Calculated properties

NbPt$_{2}$Pd$_{6}$ [C2/m, No. 12] / DFT (r2SCAN) / shortest distance between two atoms: 2.724 Å
HfNb$_{2}$C$_{3}$ [P$\bar{3}$m1, No. 164] / r2SCAN+SOC / density of states within about 0.4 eV of the Fermi level: 0.288 states/eV per atom